First-principles data

At the DFT (LDA) level, a (010) slab of Cu2ZnSiSSe3 [Cm] (7.7 Å thick layer) (remark: doubtful: it includes the strain energy of another functional's geometry) shows a γ_surf of 0.72 J/m2.